Relaxed structures from a DFT study of the ligand transfer F* + AlCl(CH3)2 → CH3* + AlFCl(CH3), which hands CH3 to a top Al atom (originally bonded to 2 O and 2 F; already with 2 CH3 in place of as many F) on fluorinated α-Al2O3(0001), with 10.2 F per nm²

They can include metastable forms and reference structures, such as a clean host or a free molecule. Learned potentials proposed many of the starting structures, and made any amorphous part.

A slab (Al56C2F26H6O70), relaxed in r2SCAN+rVV10 with the first 42 atoms held:
160
Lattice="12.5758 0 0 -6.2879 10.891 0 0 0 27.5" pbc="T T F"
F 8.126 1.446 6.001
F 3.639 3.002 6.001
F -0.848 4.56 6
F 7.23 6.113 6.001
F 2.74 7.672 6
F -1.755 9.225 6
F 6.331 10.783 6
Al 0.031 0.167 7.603
Al 8.114 1.724 7.604
Al 3.624 3.28 7.603
Al -0.867 4.836 7.604
Al 7.217 6.391 7.604
Al 2.726 7.947 7.604
Al -1.766 9.503 7.603
F 8.436 0.029 8.319
F 3.944 1.584 8.319
F -0.547 3.14 8.318
F 7.538 4.697 8.318
F 3.046 6.253 8.318
F -1.445 7.808 8.318
F 6.639 9.364 8.318
O 11.106 0.622 8.385
O 1.325 1.072 8.357
O 6.614 2.178 8.385
O 9.409 2.628 8.357
O 2.123 3.734 8.385
O 4.918 4.184 8.357
O -2.368 5.29 8.385
O 0.427 5.74 8.357
O 5.716 6.846 8.385
O -4.065 7.295 8.357
O 1.225 8.402 8.385
O 4.02 8.852 8.357
O -3.267 9.957 8.384
O -0.472 10.407 8.357
Al 5.508 1.033 9.221
Al 1.017 2.589 9.221
Al 9.102 4.145 9.221
Al 4.61 5.701 9.221
Al 0.118 7.257 9.221
Al -4.372 8.813 9.221
Al 3.712 10.369 9.221
Al 2.663 0.473 9.545
Al 10.749 2.025 9.54
Al 6.247 3.578 9.549
Al 1.768 5.135 9.544
Al -2.726 6.693 9.538
Al 5.358 8.251 9.539
Al 0.866 9.806 9.54
O 4.287 0.113 10.47
O 6.812 0.527 10.489
O 9.61 0.9 10.464
O -0.202 1.667 10.466
O 2.325 2.079 10.499
O 5.112 2.456 10.482
O 7.879 3.221 10.47
O 10.405 3.635 10.486
O 0.63 4.01 10.467
O 3.393 4.777 10.475
O 5.916 5.195 10.487
O 8.714 5.567 10.463
O -1.101 6.331 10.465
O 1.423 6.748 10.485
O 4.221 7.125 10.462
O 6.985 7.891 10.464
O -3.067 8.305 10.485
O -0.272 8.678 10.462
O 2.492 9.446 10.465
O 5.017 9.862 10.486
O -4.764 10.234 10.465
Al 0.015 0.014 11.292
Al 8.101 1.565 11.292
Al 3.599 3.125 11.346
Al -0.881 4.671 11.29
Al 7.203 6.235 11.286
Al 2.711 7.789 11.288
Al -1.781 9.347 11.283
Al 5.37 1.033 11.837
Al 0.898 2.584 11.83
Al 8.967 4.139 11.816
Al 4.479 5.702 11.817
Al -0.015 7.248 11.813
Al -4.51 8.815 11.816
Al 3.579 10.365 11.814
O 8.352 0.141 12.642
O 11.147 0.514 12.624
O 1.098 0.922 12.65
O 6.648 2.075 12.648
O 9.178 2.484 12.646
O 2.187 3.613 12.639
O 7.463 4.815 12.644
O -2.323 5.176 12.625
O 0.201 5.59 12.641
O 2.965 6.37 12.638
O 5.763 6.749 12.621
O 8.288 7.155 12.642
O -1.527 7.909 12.643
O 1.269 8.292 12.616
O 3.794 8.711 12.644
O 6.555 9.475 12.649
O -3.225 9.851 12.622
O -0.698 10.254 12.641
O 3.891 1.698 12.703
O -0.627 3.246 12.651
O 4.705 4.054 12.662
Al 2.737 0.575 13.598
Al 10.8 2.123 13.569
Al 6.314 3.706 13.566
Al 1.834 5.226 13.554
Al -2.662 6.781 13.569
Al 5.417 8.355 13.574
Al 0.935 9.896 13.553
Al 12.455 0.008 13.884
Al 7.94 1.551 13.891
Al -1.014 4.668 13.883
Al 7.075 6.251 13.875
Al 2.572 7.776 13.88
Al -1.93 9.321 13.862
Al 3.552 3.105 14.014
O 6.864 0.383 14.732
O 2.311 1.966 14.726
O 7.662 3.084 14.75
O 10.448 3.532 14.729
O 3.125 4.683 14.746
O 5.977 5.121 14.721
O 1.45 6.647 14.71
O -3.028 8.18 14.721
O 2.267 9.289 14.749
O 5.055 9.759 14.732
F 9.513 1.012 14.802
O -0.457 1.513 14.764
F 0.525 4.122 14.817
F 8.636 5.682 14.8
O -1.329 6.18 14.759
F 4.14 7.242 14.804
O 6.762 7.757 14.76
F -0.364 8.784 14.806
F -4.851 10.344 14.808
O -2.227 10.805 14.779
Al 0.828 2.431 15.506
Al 8.953 3.995 15.499
Al 4.454 5.539 15.482
Al -0.036 7.089 15.506
Al -4.515 8.658 15.505
Al 3.548 10.208 15.499
H 5.952 2.352 15.642
C 4.899 2.656 15.575
Al 5.434 0.42 15.781
H 4.176 1.95 16.018
H 4.907 3.407 16.375
F 0.86 2.675 17.119
F 8.891 4.222 17.113
F 4.456 5.748 17.102
F -0.037 7.36 17.114
F -4.486 8.93 17.113
F 3.488 10.466 17.109
C -0.711 10.754 17.611
H 0.272 10.324 17.823
H -1.455 9.989 17.852
H 5.427 0.684 18.316

A slab (Al57C4ClF26H12O70), relaxed in r2SCAN+rVV10 with the first 42 atoms held:
170
Lattice="12.5758 0 0 -6.2879 10.891 0 0 0 27.5" pbc="T T F"
F 8.126 1.446 6.001
F 3.639 3.002 6.001
F -0.848 4.56 6
F 7.23 6.113 6.001
F 2.74 7.672 6
F -1.755 9.225 6
F 6.331 10.783 6
Al 0.031 0.167 7.603
Al 8.114 1.724 7.604
Al 3.624 3.28 7.603
Al -0.867 4.836 7.604
Al 7.217 6.391 7.604
Al 2.726 7.947 7.604
Al -1.766 9.503 7.603
F 8.436 0.029 8.319
F 3.944 1.584 8.319
F -0.547 3.14 8.318
F 7.538 4.697 8.318
F 3.046 6.253 8.318
F -1.445 7.808 8.318
F 6.639 9.364 8.318
O 11.106 0.622 8.385
O 1.325 1.072 8.357
O 6.614 2.178 8.385
O 9.409 2.628 8.357
O 2.123 3.734 8.385
O 4.918 4.184 8.357
O -2.368 5.29 8.385
O 0.427 5.74 8.357
O 5.716 6.846 8.385
O -4.065 7.295 8.357
O 1.225 8.402 8.385
O 4.02 8.852 8.357
O -3.267 9.957 8.384
O -0.472 10.407 8.357
Al 5.508 1.033 9.221
Al 1.017 2.589 9.221
Al 9.102 4.145 9.221
Al 4.61 5.701 9.221
Al 0.118 7.257 9.221
Al -4.372 8.813 9.221
Al 3.712 10.369 9.221
Al 2.663 0.474 9.545
Al 10.75 2.025 9.54
Al 6.246 3.578 9.55
Al 1.769 5.135 9.544
Al -2.726 6.693 9.537
Al 5.357 8.25 9.539
Al 0.867 9.806 9.54
O 4.288 0.112 10.473
O 6.813 0.527 10.491
O 9.611 0.9 10.466
O -0.2 1.664 10.465
O 2.327 2.076 10.498
O 5.112 2.455 10.485
O 7.878 3.22 10.471
O 10.402 3.637 10.481
O 0.632 4.009 10.462
O 3.394 4.778 10.474
O 5.916 5.194 10.486
O 8.712 5.567 10.463
O -1.103 6.333 10.459
O 1.424 6.751 10.483
O 4.221 7.126 10.464
O 6.984 7.892 10.464
O -3.068 8.305 10.485
O -0.271 8.679 10.463
O 2.493 9.446 10.467
O 5.017 9.863 10.488
O -4.762 10.235 10.466
Al 0.017 0.014 11.294
Al 8.101 1.565 11.292
Al 3.598 3.125 11.347
Al -0.88 4.672 11.281
Al 7.2 6.235 11.283
Al 2.71 7.787 11.291
Al -1.78 9.347 11.283
Al 5.37 1.032 11.839
Al 0.899 2.585 11.833
Al 8.968 4.14 11.813
Al 4.472 5.701 11.82
Al -0.013 7.248 11.809
Al -4.507 8.816 11.816
Al 3.582 10.365 11.815
O 8.356 0.141 12.645
O 11.149 0.517 12.63
O 9.178 2.485 12.647
O -0.64 3.245 12.62
O 2.198 3.608 12.631
O 7.463 4.814 12.646
O -2.325 5.177 12.621
O 0.197 5.598 12.623
O 2.959 6.365 12.646
O 5.761 6.748 12.621
O 8.288 7.154 12.642
O -1.524 7.91 12.642
O 1.27 8.293 12.62
O 3.795 8.711 12.648
O 6.556 9.479 12.647
O -3.221 9.853 12.624
O -0.694 10.254 12.648
O 1.101 0.926 12.661
O 3.892 1.696 12.713
O 6.649 2.073 12.652
O 4.708 4.054 12.664
Al 2.739 0.577 13.61
Al 10.808 2.133 13.561
Al 6.314 3.705 13.566
Al 1.813 5.206 13.574
Al -2.657 6.777 13.561
Al 5.42 8.359 13.57
Al 0.941 9.895 13.554
Al 12.458 0.02 13.889
Al 7.945 1.552 13.891
Al -0.999 4.663 13.869
Al 7.075 6.249 13.87
Al 2.571 7.768 13.882
Al -1.927 9.319 13.861
Al 3.547 3.11 14.013
O 6.871 0.381 14.739
O 10.456 3.535 14.724
F 0.555 4.117 14.684
O 5.981 5.12 14.725
O 1.45 6.647 14.72
O -3.022 8.174 14.716
O 5.063 9.764 14.735
F 9.516 1.014 14.807
O -0.45 1.539 14.767
O 2.318 1.976 14.753
O 7.665 3.084 14.754
O 3.132 4.685 14.752
F 8.633 5.681 14.811
O -1.331 6.171 14.754
F 4.141 7.245 14.812
O 6.758 7.754 14.754
F -0.365 8.776 14.822
O 2.272 9.286 14.755
F -4.839 10.323 14.799
O -2.225 10.799 14.787
Al 8.961 3.996 15.49
Al 4.458 5.544 15.476
Al -0.043 7.077 15.502
Al -4.511 8.638 15.499
Al 3.554 10.212 15.496
Al 0.856 2.321 15.642
H 5.962 2.36 15.645
C 4.907 2.657 15.572
Al 5.436 0.432 15.774
H 4.185 1.948 16.011
H 4.907 3.408 16.373
F 0.875 3.531 16.942
F 8.942 4.18 17.114
F 4.453 5.737 17.104
F -0.052 7.299 17.123
F -4.471 8.792 17.124
F 3.515 10.483 17.107
Cl 0.977 0.855 17.43
C -0.725 10.822 17.621
H -0.355 9.798 17.732
H -1.697 10.865 18.12
H 6.249 0.578 18.176
H 3.642 2.513 18.573
Al 1.099 2.829 18.642
H 3.235 4.188 18.933
H -1.423 2.915 18.99
C 2.947 3.15 19.127
C -0.545 3.106 19.612
H -0.626 4.132 19.981
H 3.131 2.963 20.188
H -0.619 2.448 20.482

A slab (Al57C4ClF26H12O70), relaxed in r2SCAN+rVV10 with the first 42 atoms held:
170
Lattice="12.5758 0 0 -6.2879 10.891 0 0 0 27.5" pbc="T T F"
F 8.126 1.446 6.001
F 3.639 3.002 6.001
F -0.848 4.56 6
F 7.23 6.113 6.001
F 2.74 7.672 6
F -1.755 9.225 6
F 6.331 10.783 6
Al 0.031 0.167 7.603
Al 8.114 1.724 7.604
Al 3.624 3.28 7.603
Al -0.867 4.836 7.604
Al 7.217 6.391 7.604
Al 2.726 7.947 7.604
Al -1.766 9.503 7.603
F 8.436 0.029 8.319
F 3.944 1.584 8.319
F -0.547 3.14 8.318
F 7.538 4.697 8.318
F 3.046 6.253 8.318
F -1.445 7.808 8.318
F 6.639 9.364 8.318
O 11.106 0.622 8.385
O 1.325 1.072 8.357
O 6.614 2.178 8.385
O 9.409 2.628 8.357
O 2.123 3.734 8.385
O 4.918 4.184 8.357
O -2.368 5.29 8.385
O 0.427 5.74 8.357
O 5.716 6.846 8.385
O -4.065 7.295 8.357
O 1.225 8.402 8.385
O 4.02 8.852 8.357
O -3.267 9.957 8.384
O -0.472 10.407 8.357
Al 5.508 1.033 9.221
Al 1.017 2.589 9.221
Al 9.102 4.145 9.221
Al 4.61 5.701 9.221
Al 0.118 7.257 9.221
Al -4.372 8.813 9.221
Al 3.712 10.369 9.221
Al 2.663 0.473 9.545
Al 10.75 2.025 9.54
Al 1.768 5.135 9.544
Al -2.726 6.693 9.537
Al 5.357 8.25 9.539
Al 0.867 9.806 9.541
Al 6.246 3.578 9.55
O 4.287 0.113 10.473
O 6.812 0.527 10.491
O 9.611 0.9 10.466
O -0.2 1.664 10.465
O 2.327 2.076 10.498
O 5.112 2.456 10.485
O 7.878 3.22 10.471
O 10.403 3.636 10.483
O 0.631 4.009 10.462
O 3.395 4.779 10.472
O 5.916 5.194 10.486
O 8.713 5.567 10.463
O -1.103 6.334 10.46
O 1.424 6.751 10.483
O 4.221 7.126 10.464
O 6.984 7.891 10.464
O -3.068 8.306 10.486
O -0.271 8.68 10.463
O 2.492 9.446 10.467
O 5.016 9.862 10.488
O -4.763 10.235 10.466
Al 0.016 0.014 11.293
Al 8.101 1.565 11.292
Al 3.597 3.127 11.345
Al -0.88 4.673 11.284
Al 7.202 6.234 11.283
Al 2.71 7.787 11.29
Al -1.781 9.348 11.284
Al 5.368 1.033 11.84
Al 0.901 2.586 11.833
Al 8.97 4.139 11.814
Al 4.473 5.701 11.82
Al -0.014 7.249 11.809
Al -4.507 8.816 11.816
Al 3.58 10.364 11.814
O 8.354 0.14 12.646
O 11.148 0.514 12.629
O 9.178 2.483 12.648
O -0.635 3.242 12.627
O 2.201 3.614 12.623
O 7.465 4.813 12.645
O -2.322 5.175 12.622
O 0.198 5.599 12.623
O 2.96 6.366 12.646
O 5.762 6.746 12.621
O 8.289 7.154 12.642
O -1.525 7.911 12.643
O 1.268 8.294 12.619
O 3.794 8.71 12.647
O 6.555 9.476 12.647
O -3.224 9.855 12.626
O -0.697 10.255 12.649
O 1.098 0.925 12.66
O 3.89 1.697 12.714
O 6.648 2.073 12.653
O 4.71 4.055 12.664
Al 2.733 0.584 13.612
Al 10.809 2.128 13.563
Al 6.316 3.705 13.565
Al 1.814 5.209 13.571
Al -2.656 6.776 13.562
Al 5.419 8.354 13.569
Al 0.938 9.895 13.555
Al 12.456 0.01 13.886
Al 7.943 1.551 13.892
Al -0.994 4.661 13.873
Al 7.079 6.248 13.87
Al 2.57 7.769 13.881
Al -1.932 9.322 13.863
Al 3.545 3.114 14.01
O 6.867 0.381 14.738
O 2.298 1.997 14.739
O 10.46 3.531 14.723
F 0.582 4.125 14.678
O 5.984 5.12 14.724
O 1.449 6.65 14.719
O -3.022 8.174 14.718
O 5.06 9.756 14.733
F 9.512 1.011 14.809
O -0.459 1.515 14.776
O 7.666 3.083 14.756
O 3.134 4.689 14.752
F 8.637 5.679 14.807
O -1.328 6.17 14.755
F 4.142 7.243 14.814
O 6.759 7.753 14.755
F -0.368 8.778 14.821
O 2.269 9.285 14.756
F -4.843 10.325 14.802
O -2.232 10.803 14.789
Al 8.966 3.994 15.489
Al 4.462 5.544 15.476
Al -0.042 7.079 15.502
Al -4.512 8.64 15.5
Al 3.554 10.209 15.493
Al 0.829 2.327 15.64
H 5.953 2.353 15.64
C 4.899 2.656 15.572
Al 5.431 0.435 15.775
H 4.175 1.952 16.016
H 4.911 3.409 16.371
F 0.279 3.444 16.912
F 8.944 4.197 17.112
F 4.453 5.717 17.106
F -0.058 7.3 17.123
F -4.48 8.81 17.124
F 3.527 10.481 17.106
Cl 1.303 0.978 17.451
C -0.716 10.827 17.621
H -0.452 9.771 17.732
H 6.343 0.511 18.14
H 4.63 0.087 18.155
H 10.674 1.61 18.498
Al 0.371 2.763 18.632
H 2.628 3.948 18.864
C 11.152 2.319 19.179
H 10.522 3.212 19.216
C 1.799 3.704 19.534
H 1.448 4.647 19.961
H 11.13 1.868 20.175
H 2.214 3.119 20.359

A slab (Al57C4ClF26H12O70), relaxed in r2SCAN+rVV10 with the first 42 atoms held:
170
Lattice="12.5758 0 0 -6.2879 10.891 0 0 0 27.5" pbc="T T F"
F 8.126 1.446 6.001
F 3.639 3.002 6.001
F -0.848 4.56 6
F 7.23 6.113 6.001
F 2.74 7.672 6
F -1.755 9.225 6
F 6.331 10.783 6
Al 0.031 0.167 7.603
Al 8.114 1.724 7.604
Al 3.624 3.28 7.603
Al -0.867 4.836 7.604
Al 7.217 6.391 7.604
Al 2.726 7.947 7.604
Al -1.766 9.503 7.603
F 8.436 0.029 8.319
F 3.944 1.584 8.319
F -0.547 3.14 8.318
F 7.538 4.697 8.318
F 3.046 6.253 8.318
F -1.445 7.808 8.318
F 6.639 9.364 8.318
O 11.106 0.622 8.385
O 1.325 1.072 8.357
O 6.614 2.178 8.385
O 9.409 2.628 8.357
O 2.123 3.734 8.385
O 4.918 4.184 8.357
O -2.368 5.29 8.385
O 0.427 5.74 8.357
O 5.716 6.846 8.385
O -4.065 7.295 8.357
O 1.225 8.402 8.385
O 4.02 8.852 8.357
O -3.267 9.957 8.384
O -0.472 10.407 8.357
Al 5.508 1.033 9.221
Al 1.017 2.589 9.221
Al 9.102 4.145 9.221
Al 4.61 5.701 9.221
Al 0.118 7.257 9.221
Al -4.372 8.813 9.221
Al 3.712 10.369 9.221
Al 2.663 0.473 9.547
Al 10.75 2.025 9.537
Al 6.246 3.576 9.549
Al 1.769 5.135 9.544
Al -2.724 6.696 9.538
Al 5.359 8.253 9.539
Al 0.862 9.805 9.544
O 4.286 0.113 10.474
O 6.811 0.524 10.487
O 9.609 0.899 10.462
O -0.205 1.673 10.455
O 2.328 2.086 10.496
O 5.112 2.457 10.486
O 7.878 3.22 10.466
O 10.405 3.636 10.485
O 0.634 4.014 10.468
O 3.396 4.777 10.48
O 5.915 5.196 10.488
O 8.717 5.567 10.46
O -1.1 6.331 10.468
O 1.425 6.748 10.486
O 4.222 7.125 10.465
O 6.985 7.887 10.464
O -3.066 8.301 10.487
O -0.276 8.675 10.47
O 2.491 9.444 10.466
O 5.015 9.864 10.483
O -4.761 10.233 10.461
Al 0.018 0.022 11.29
Al 8.098 1.562 11.284
Al -0.88 4.671 11.288
Al 7.209 6.233 11.276
Al 2.709 7.79 11.285
Al -1.788 9.348 11.303
Al 3.6 3.121 11.351
Al 5.355 1.023 11.845
Al 0.904 2.59 11.825
Al 8.976 4.137 11.809
Al 4.481 5.704 11.811
Al -0.024 7.249 11.816
Al -4.508 8.817 11.822
Al 3.584 10.365 11.813
O 8.351 0.136 12.64
O 11.147 0.512 12.623
O 1.092 0.945 12.619
O 6.646 2.067 12.639
O 9.178 2.48 12.639
O -0.622 3.249 12.642
O 7.466 4.817 12.625
O -2.315 5.175 12.621
O 0.205 5.594 12.646
O 5.761 6.749 12.63
O 8.292 7.153 12.648
O 1.266 8.288 12.618
O 3.794 8.707 12.649
O 6.547 9.478 12.618
O -3.215 9.837 12.623
O -0.699 10.248 12.648
O 3.88 1.693 12.719
O 2.194 3.624 12.651
O 4.708 4.059 12.675
O 2.973 6.366 12.655
O -1.532 7.901 12.671
Al 6.334 3.701 13.535
Al 0.923 9.895 13.547
Al 2.7 0.552 13.64
Al 10.81 2.116 13.554
Al 1.83 5.227 13.561
Al -2.662 6.768 13.589
Al 5.442 8.376 13.563
Al 12.483 0.008 13.887
Al 7.941 1.541 13.88
Al -1.008 4.659 13.877
Al 7.095 6.265 13.86
Al 2.568 7.784 13.872
Al -1.972 9.303 13.9
Al 3.55 3.094 14.018
O 6.869 0.379 14.735
O 2.312 1.986 14.742
O 7.655 3.075 14.73
O 10.459 3.52 14.714
O 6.016 5.113 14.711
O 1.459 6.65 14.72
O 2.263 9.288 14.75
O 5.057 9.762 14.726
F -4.821 10.416 14.654
F 9.509 1.016 14.801
O -0.461 1.515 14.761
F 0.536 4.121 14.812
O 3.133 4.686 14.785
F 8.663 5.622 14.761
O -1.324 6.16 14.771
F 4.128 7.239 14.844
O 6.759 7.765 14.762
O -3.046 8.145 14.783
F -0.373 8.773 14.829
O -2.214 10.806 14.789
Al 4.494 5.553 15.387
Al 0.822 2.417 15.516
Al 8.964 3.942 15.492
Al -0.038 7.083 15.501
Al 3.549 10.22 15.479
H 5.953 2.345 15.618
C 4.902 2.663 15.581
Al 5.439 0.419 15.779
Al -4.505 8.431 15.763
H 4.18 1.966 16.037
H 4.944 3.414 16.38
F -4.52 9.598 16.936
F 4.76 5.889 17.045
F 0.843 2.71 17.125
F 8.942 3.911 17.127
F -0.033 7.316 17.121
F 3.475 10.46 17.095
Cl 7.962 6.724 17.354
C -0.688 10.838 17.63
H -0.423 9.783 17.749
H 5.423 8.966 17.942
H 6.382 0.526 18.13
H 4.665 0.105 18.173
Al 5.933 6.508 18.422
C 5.275 8.282 18.782
H 6.607 4.1 18.894
H 4.211 8.306 19.032
C 6.131 4.897 19.472
H 5.815 8.724 19.624
H 5.169 4.522 19.833
H 6.762 5.062 20.349

A slab (Al56C3F25H9O70), relaxed in r2SCAN+rVV10 with the first 42 atoms held:
163
Lattice="12.5758 0 0 -6.2879 10.891 0 0 0 27.5" pbc="T T F"
F 8.126 1.446 6.001
F 3.639 3.002 6.001
F -0.848 4.56 6
F 7.23 6.113 6.001
F 2.74 7.672 6
F -1.755 9.225 6
F 6.331 10.783 6
Al 0.031 0.167 7.603
Al 8.114 1.724 7.604
Al 3.624 3.28 7.603
Al -0.867 4.836 7.604
Al 7.217 6.391 7.604
Al 2.726 7.947 7.604
Al -1.766 9.503 7.603
F 8.436 0.029 8.319
F 3.944 1.584 8.319
F -0.547 3.14 8.318
F 7.538 4.697 8.318
F 3.046 6.253 8.318
F -1.445 7.808 8.318
F 6.639 9.364 8.318
O 11.106 0.622 8.385
O 1.325 1.072 8.357
O 6.614 2.178 8.385
O 9.409 2.628 8.357
O 2.123 3.734 8.385
O 4.918 4.184 8.357
O -2.368 5.29 8.385
O 0.427 5.74 8.357
O 5.716 6.846 8.385
O -4.065 7.295 8.357
O 1.225 8.402 8.385
O 4.02 8.852 8.357
O -3.267 9.957 8.384
O -0.472 10.407 8.357
Al 5.508 1.033 9.221
Al 1.017 2.589 9.221
Al 9.102 4.145 9.221
Al 4.61 5.701 9.221
Al 0.118 7.257 9.221
Al -4.372 8.813 9.221
Al 3.712 10.369 9.221
Al 2.664 0.472 9.546
Al 10.743 2.02 9.543
Al 1.762 5.134 9.54
Al -2.722 6.698 9.533
Al 5.36 8.253 9.536
Al 0.867 9.809 9.545
Al 6.25 3.575 9.552
O 4.286 0.122 10.481
O 6.812 0.532 10.496
O 9.608 0.894 10.471
O -0.207 1.661 10.468
O 2.323 2.074 10.495
O 5.11 2.469 10.503
O 7.874 3.214 10.474
O 10.402 3.631 10.483
O 0.622 4.006 10.461
O 3.398 4.775 10.476
O 5.915 5.196 10.49
O 8.718 5.567 10.45
O -1.104 6.336 10.454
O 1.425 6.742 10.48
O 4.223 7.126 10.46
O 6.987 7.894 10.46
O -3.065 8.316 10.486
O -0.27 8.681 10.46
O 2.498 9.444 10.468
O 5.018 9.857 10.488
O -4.76 10.237 10.466
Al 0.015 0.008 11.296
Al 8.103 1.556 11.324
Al 3.584 3.125 11.339
Al -0.891 4.675 11.282
Al 7.219 6.238 11.265
Al 2.705 7.788 11.289
Al -1.774 9.351 11.306
Al 0.871 2.566 11.827
Al 8.977 4.124 11.807
Al 4.493 5.717 11.793
Al -0.021 7.265 11.805
Al -4.485 8.834 11.813
Al 3.572 10.355 11.826
Al 5.36 1.029 11.859
O 11.14 0.501 12.629
O 9.166 2.474 12.643
O 2.161 3.616 12.604
O 7.482 4.822 12.618
O -2.328 5.176 12.612
O 0.168 5.588 12.607
O 2.979 6.357 12.626
O 5.776 6.751 12.622
O 8.307 7.166 12.622
O -1.526 7.922 12.629
O 1.299 8.284 12.59
O 6.572 9.483 12.639
O -3.212 9.87 12.646
O -0.693 10.254 12.646
O 8.345 0.121 12.668
O 1.093 0.923 12.659
O 3.885 1.734 12.737
O 6.632 2.059 12.682
O -0.647 3.236 12.653
O 4.7 4.113 12.733
O 3.817 8.686 12.661
Al 6.374 3.707 13.544
Al 1.756 5.259 13.471
Al 10.765 2.107 13.57
Al -2.639 6.803 13.557
Al 5.456 8.364 13.552
Al 0.937 9.847 13.586
Al 2.767 0.564 13.664
Al 7.14 6.293 13.841
Al 12.46 0.013 13.885
Al -1.059 4.649 13.887
Al 2.599 7.738 13.888
Al -1.902 9.368 13.914
Al 7.871 1.478 13.971
Al 3.419 3.108 13.992
O 1.41 6.652 14.631
O 2.258 1.961 14.738
O 10.409 3.515 14.731
O 2.898 4.675 14.722
O 6.122 5.155 14.723
O -1.348 6.174 14.746
O 6.787 7.779 14.736
O -3.022 8.195 14.71
F -0.301 8.684 14.711
O 5.07 9.735 14.728
O 6.858 0.271 14.799
F 9.5 0.985 14.825
O -0.494 1.499 14.777
O 7.646 3.057 14.753
F 0.436 4.103 14.836
F 8.663 5.689 14.775
O 2.311 9.233 14.77
F -4.847 10.353 14.825
O -2.183 10.861 14.831
F 4.136 7.011 14.907
Al 4.466 5.202 15.109
Al 0.774 2.435 15.521
Al 8.921 3.993 15.496
Al -0.03 7.025 15.521
Al -4.5 8.67 15.508
Al 3.568 10.187 15.506
C 4.746 3.133 15.642
H 5.733 2.692 15.721
Al 5.537 0.107 16.114
H 4.042 2.425 16.084
H 4.814 3.836 16.516
H -1.687 8.53 16.858
F 0.842 2.661 17.137
F 8.827 4.273 17.101
F 0.203 6.797 17.122
F -4.557 8.871 17.126
F 3.554 10.407 17.123
C -1.165 9.422 17.223
H 6.786 2.177 17.317
C 6.111 1.347 17.544
H -0.315 9.078 17.817
H -1.865 9.844 17.958
H 5.289 1.753 18.141
H 6.663 0.685 18.223
